Simulation summary

Formula	Space group	Method	E_form [eV atom⁻¹]
Y₄AsP₂	No. 15	r2SCAN	-1.57